intermetallic SrMgAuAg [R3m, #160]
functional: MS-PBEl
DOS within ~0.4 eV of EF: 0.427 states/eV per atom

Ti3VC2P2 [P3m1, #156], neutral P-on-C antisite defect (next to 3 Ti and 3 V), 32-atom cell
functional: HSE
DOS within ~0.4 eV of EF: 0.293 states/eV per atom

Ba2Au3InGa4 [P-4m2]
functional: r²SCAN
DOS within ~0.4 eV of EF: 0.475 states/eV per atom

intermetallic Ba8Pd3Cu [R-3m, #166], neutral vacant Ba site (next to 3 Pd), 24-atom cell
functional: HSE
DOS within ~0.4 eV of EF: 0.606 states/eV per atom

Yb4Os7Ge6 [Im-3m], neutral Ge vacancy, 34-atom cell
functional: HISS
DOS within ~0.4 eV of EF: 0.551 states/eV per atom

D022 NbAl3
functional: LDA
DOS within ~0.4 eV of EF: 0.184 states/eV per atom

Ti2Mo8Ge3Si3 [P1], neutral Ti vacancy, 32-atom cell
functional: GGA-PBEsol
remark: doubtful: it relaxed to a cell whose proportions differ from the given one's by over 8%
DOS within ~0.4 eV of EF: 0.585 states/eV per atom

hafnium indium nitride Hf3InN [Cmcm, #63]
functional: HSE
DOS within ~0.4 eV of EF: 0.377 states/eV per atom

intermetallic Zr2TiGa2 [C2/m, #12], Sc substituting for Ti, 1 in 7
functional: vdW-DF-cx
DOS within ~0.4 eV of EF: 0.915 states/eV per atom

FeB-type TiSi, Cd substituting for Si, 1 in 16
functional: r2SCAN+SOC
DOS within ~0.4 eV of EF: 0.446 states/eV per atom

Cu3AsS4 [I-42m]
functional: vdW-DF-cx
remark: doubtful: the average over energy may be far from the value at the Fermi level itself, and can even change the other way
DOS within ~0.4 eV of EF: 0.208 states/eV per atom

gold silver indium antimonide Au6AgIn2Sb [Cm, #8], neutral vacant Au site (next to 1 Ag, 5 Au, 3 In and 1 Sb), 30-atom cell
functional: GGA-PBEsol
DOS within ~0.4 eV of EF: 0.335 states/eV per atom

chromium nitride Cr8N [P4_2/mnm, #136], neutral vacant N site, 36-atom cell
functional: r2SCAN+rVV10
remark: doubtful: the cells may be in different spin or electronic states, so their differences needn't come from the stated change
DOS within ~0.4 eV of EF: 0.364 states/eV per atom

hafnium tantalum vanadium carbide HfTa2V3C6 [P4mm, #99]
functional: r²SCAN
DOS within ~0.4 eV of EF: 0.476 states/eV per atom

intermetallic CoNi2Cu [P4/mmm, #123]
functional: GGA-PBEsol
DOS within ~0.4 eV of EF: 0.985 states/eV per atom
spin polarisation of the electronic states near the Fermi level: -54.27 %
maximum spin magnetic moment on a single atom: 1.699 Bohr magnetons

uranium silicide USi3 [Pm-3m, #221], Hf substituting for U, 12.5% Hf
functional: r2SCAN+SOC
DOS within ~0.4 eV of EF: 0.710 states/eV per atom